{"formula": "Mg5Hg3S8", "sg": "P3m1", "xc": "WC", "hole mass (harmonic mean over directions) [m_e]": 0.406}
{"formula": "Al2InB2As5", "sg": "Cm", "xc": "MS0", "hole mass (harmonic mean over directions) [m_e]": 0.336, "energy of mixing from Al3B2As5 and In3B2As5 in the Imm2 structure [meV/atom]": 5.918}
{"formula": "Al2TeS2", "sg": "Cc", "xc": "GGA-PBEsol", "hole mass (harmonic mean over directions) [m_e]": 0.690, "shear modulus (Hill average) [GPa]": 21.93, "Young's modulus (Hill average) [GPa]": 54.98, "highest zone-centre vibration of the computed cell [cm⁻¹]": 405.0, "energy of mixing from Al2Te3 and Al2S3 in the Cc structure [meV/atom]": 38.26, "Poisson's ratio (Hill average)": 0.254}
{"formula": "rhombohedral BiCl6Cu2K", "sg": "R-3, rhombohedral", "xc": "TM", "remark": "doubtful", "hole mass (harmonic mean over directions) [m_e]": 2.969}
{"formula": "rhombohedral CsScSeTe", "sg": "R3m, rhombohedral", "xc": "r²SCAN", "hole mass (harmonic mean over directions) [m_e]": 0.371}
{"formula": "orthorhombic Sc2Se2Te", "sg": "Immm, orthorhombic", "xc": "DFT-LDA", "remark": "doubtful: the gap is so narrow that the bands may be inverted", "hole mass (harmonic mean over directions) [m_e]": 0.197}
{"formula": "monoclinic FOSr", "sg": "C2/m, monoclinic", "xc": "r²SCAN", "remark": "doubtful", "hole mass (harmonic mean over directions) [m_e]": 9.092}
{"formula": "monoclinic GaGeKS2Se2", "sg": "C2, monoclinic", "xc": "r2SCAN+D3(BJ)", "hole mass (harmonic mean over directions) [m_e]": 1.571, "highest zone-centre vibration of the computed cell [cm⁻¹]": 388.3}
{"formula": "tetragonal In2N5Sc2Y", "sg": "I4/mmm, tetragonal", "xc": "GGA-PBEsol", "hole mass (harmonic mean over directions) [m_e]": 0.316, "shear modulus (Hill average) [GPa]": 119.5, "Young's modulus (Hill average) [GPa]": 294.6, "elastic constant C11 [GPa]": 358.1, "elastic constant C12 [GPa]": 81.34}
{"formula": "rhombohedral BiBrCa2", "sg": "R-3m, rhombohedral", "xc": "optB88-vdW", "hole mass (harmonic mean over directions) [m_e]": 0.320, "shear modulus (Hill average) [GPa]": 14.87, "Young's modulus (Hill average) [GPa]": 37.76, "elastic constant C11 [GPa]": 52.65, "elastic constant C12 [GPa]": 19.94}
{"formula": "Ba3GeS4O", "sg": "R3m", "xc": "mBEEF", "remark": "doubtful", "hole mass (harmonic mean over directions) [m_e]": 1.162}
{"formula": "PbZnS2", "sg": "Pmn21", "xc": "DFT-LDA", "remark": "doubtful: it relaxed to a cell whose proportions differ from the given one's by over 8%", "hole mass (harmonic mean over directions) [m_e]": 0.711}
{"formula": "tetragonal CsI5In4", "sg": "I4/m, tetragonal", "xc": "DFT-LDA", "hole mass (harmonic mean over directions) [m_e]": 0.510}
{"formula": "cubic AsNbRu", "sg": "F-43m, cubic", "xc": "MS-B86bl", "hole mass (harmonic mean over directions) [m_e]": 0.607}
{"formula": "rhombohedral potassium sodium niobate", "sg": "R3m, rhombohedral", "xc": "mBEEF", "remark": "doubtful", "hole mass (harmonic mean over directions) [m_e]": 1.721}
{"formula": "tetragonal ordered Mg0.8Zn0.2O", "sg": "I4/mmm, tetragonal", "xc": "SCAN+rVV10", "hole mass (harmonic mean over directions) [m_e]": 0.838}
{"formula": "KAlSe2", "sg": "R-3m", "xc": "GGA-PBEsol", "hole mass (harmonic mean over directions) [m_e]": 0.531, "shear modulus (Hill average) [GPa]": 28.15, "Young's modulus (Hill average) [GPa]": 70.53, "elastic constant C11 [GPa]": 90.77, "elastic constant C12 [GPa]": 33.29}
{"formula": "tetragonal C8PbSi7", "sg": "P-4m2, tetragonal", "xc": "r²SCAN", "remark": "doubtful", "hole mass (harmonic mean over directions) [m_e]": 0.798}
{"formula": "cubic KNaSnSr", "sg": "F-43m, cubic", "xc": "r²SCAN", "hole mass (harmonic mean over directions) [m_e]": 0.393}
{"formula": "tetragonal Cs2FO3Sb", "sg": "I4mm, tetragonal", "xc": "PBEsol+D3", "remark": "doubtful: the gap is so narrow that the bands may be inverted", "hole mass (harmonic mean over directions) [m_e]": 1.481}
{"formula": "MgLa2ZrO6", "sg": "R-3", "xc": "DFT-LDA", "hole mass (harmonic mean over directions) [m_e]": 1.118}
{"formula": "In3AlP2Sb2", "sg": "Cmm2", "xc": "AK13", "hole mass (harmonic mean over directions) [m_e]": 0.220}
{"formula": "tetragonal O8ScV2Y", "sg": "I-4, tetragonal", "xc": "DFT-LDA", "remark": "doubtful", "hole mass (harmonic mean over directions) [m_e]": 1.820}
{"formula": "ZnCd4SSe4", "sg": "Imm2", "xc": "GGA-PBEsol", "hole mass (harmonic mean over directions) [m_e]": 0.177, "shear modulus (Hill average) [GPa]": 17.57, "Young's modulus (Hill average) [GPa]": 47.72, "Poisson's ratio (Hill average)": 0.358, "longitudinal speed of sound in a polycrystal [km/s]": 3.811}